DFT results

1. TaTiSi2, (100) thin film, ≈7-Å-thick layer with the outermost Ti substituted by Zr, indices in the ordered crystal's lattice basis: PBE mean distance to the nearest neighbour 2.607 Å, height between the outermost atoms 5.758 Å, distance from a replaced site to the nearest atom of the rest of the film 2.668 Å